Calculated properties

Compound  Functional  Remark  Hopping barrier on the upper terrace [eV]  Hopping barrier along the step's foot [eV]  Barrier for descending the step by a hop, from its upper edge [eV]  Ehrlich-Schwoebel barrier by a hop (descent saddle less terrace saddle) [eV]  Barrier for descending the step by exchange, from its upper edge [eV]  Ehrlich-Schwoebel barrier by exchange (descent saddle less terrace saddle) [eV]
single Cu adatom at an Ta-substituted A-type step of Cu(111), with every second edge atom replaced by Ta  r2SCAN+rVV10  this method missed its lab check on barriers; the added element's arrangement is assumed  0.068  0.396  0.376  0.022  0.086  -0.268